Sn<sub>3</sub>GeSi<sub>2</sub>N<sub>8</sub> [Pm, no. 6], +1.5% biaxial strain in (100), no Poisson relaxation / GGA-PBEsol (remark: doubtful) / hole mass (harmonic mean over directions): 1.689 m_e